Formula & Symmetry & Case & Method & Displacement of surface arsenic atoms away from the middle of the slab [Å] & Displacement of surface nickel atoms away from the middle of the slab [Å] \\
\hline
LaNi2As2 & P4/nmm & (112) surface, ending in NiAs over La2Ni2As2 & r²SCAN & -0.14 & -0.43 \\